Computed values

Ca₂Ag₂SiO₅ (C2) was studied in DFT-r2SCAN, where its density equals 4.34 g/cm³, its energy above competing phases equals 32 meV/atom and its cohesive energy equals 5.22 eV/atom.

Within DFT-r2SCAN, Mo₃Mn (P4/mmm) is found to have a density of 9.47 g/cm³, an energy above competing phases of 104 meV/atom, a cohesive energy of 4.93 eV/atom and a states at Fermi level of 0.73 per eV per atom.

Within r2SCAN+rVV10, CrHfO₅ (P2₁) is found to have a density of 5.97 g/cm³, an energy above competing phases of 18 meV/atom and a cohesive energy of 6.14 eV/atom.

Within r2SCAN+rVV10, Mg2NiP2 (C2/m) is found to have a density of 3.42 g/cm³, an energy above competing phases of 67 meV/atom, a cohesive energy of 3.78 eV/atom and a states at Fermi level of 0.22 per eV per atom.

Within DFT-r2SCAN, Hf₂Se₃ (Fddd) is found to have a density of 8.78 g/cm³, an energy above competing phases of 40 meV/atom, a cohesive energy of 5.49 eV/atom and a states at Fermi level of 0.40 per eV per atom.

Na₂OsF₇ (P1) was studied in DFT-r2SCAN, where its density equals 3.93 g/cm³, its energy above competing phases equals 25 meV/atom and its cohesive energy equals 4.09 eV/atom.

CoPd₈Se₈ (P4̄) was studied in DFT-r2SCAN, where its density equals 7.66 g/cm³, its cohesive energy equals 3.70 eV/atom and its states at Fermi level equals 0.287 per eV per atom.

Within r2SCAN+rVV10, Sc₃AsSe₆ (Cm) is found to have a density of 4.63 g/cm³, an energy above competing phases of 108 meV/atom and a cohesive energy of 4.60 eV/atom.

Within r2SCAN+rVV10, Cu₂FeGaTe₄ (P4̄m2) is found to have a density of 6.00 g/cm³, an energy above competing phases of 46 meV/atom and a cohesive energy of 3.44 eV/atom.

MnFeIn₂O₆ (Pc) was studied in DFT-r2SCAN, where its density equals 6.42 g/cm³, its energy above competing phases equals 65 meV/atom and its cohesive energy equals 4.78 eV/atom.

Within r2SCAN+rVV10, Na4CdO3 (Imm2) is found to have a density of 3.54 g/cm³, an energy above competing phases of 21 meV/atom and a cohesive energy of 3.17 eV/atom.

Within DFT-r2SCAN, B8 BaO is found to have a density of 6.20 g/cm³ and a cohesive energy of 5.18 eV/atom. Experiment gives BaO (Fm-3m) a cohesive energy of 5.15 eV per atom (from formation heats). Experiment gives BaO (cubic, Fm-3m) a density of 5.992 g/cm³ (single crystal, 298 K).

Within r2SCAN+rVV10, Nb2O4(SeO3) (P21) (no spin) is found to have a density of 4.62 g/cm³ and a cohesive energy of 5.87 eV/atom.

Mg2TaO4 (Cm) (no spin) was studied in DFT-r2SCAN, where its density equals 6.18 g/cm³ and its cohesive energy equals 6.15 eV/atom.

Within DFT-r2SCAN, La₃CuO₅ (R3m) is found to have a density of 5.95 g/cm³, an energy above competing phases of 47 meV/atom and a cohesive energy of 6.44 eV/atom.

Within DFT-r2SCAN, B2 FeRh (Pm-3m) is found to have a density of 9.84 g/cm³, an energy above competing phases of -33 meV/atom, a cohesive energy of 5.29 eV/atom and a states at Fermi level of 0.86 per eV per atom.

Within DFT-r2SCAN, Ca₄SiO₂ (I4/mmm) is found to have a density of 2.73 g/cm³, an energy above competing phases of 54 meV/atom, a cohesive energy of 4.71 eV/atom and a states at Fermi level of 0.14 per eV per atom.

Th₂TiWN₆ (Fm3̄m) was studied in DFT-r2SCAN, where its density equals 10.45 g/cm³, its energy above competing phases equals 169 meV/atom and its cohesive energy equals 6.72 eV/atom.

Within r2SCAN+rVV10, Sc2Au3P4 (P-1) is found to have a density of 7.11 g/cm³, an energy above competing phases of 93 meV/atom, a cohesive energy of 4.50 eV/atom and a states at Fermi level of 0.09 per eV per atom.

Within r2SCAN+rVV10, Ta₂Te₅ (P2₁/m) is found to have a density of 8.56 g/cm³, an energy above competing phases of 18 meV/atom, a cohesive energy of 4.53 eV/atom and a states at Fermi level of 0.16 per eV per atom.

Zr₆SnSi₂ (P6̄2c) was studied in DFT-r2SCAN, where its density equals 6.38 g/cm³, its energy above competing phases equals 48 meV/atom, its cohesive energy equals 5.90 eV/atom and its states at Fermi level equals 0.39 per eV per atom.

Mn₂AlC (P6₃/mmc) was studied in DFT-r2SCAN, where its density equals 5.47 g/cm³, its energy above competing phases equals -6 meV/atom, its cohesive energy equals 4.62 eV/atom and its states at Fermi level equals 0.33 per eV per atom.

Within r2SCAN+rVV10, Hg₂OS (R3m) is found to have a density of 7.07 g/cm³, an energy above competing phases of 196 meV/atom and a cohesive energy of 2.22 eV/atom.

gamma-VH₂ (no spin) was studied in DFT-r2SCAN, where its density equals 4.79 g/cm³, its cohesive energy equals 3.35 eV/atom and its states at Fermi level equals 0.443 per eV per atom. In experiments on VH2 (Fm-3m), the density is 4.51 g/cm³ and the cohesive energy is 3.42 eV per atom.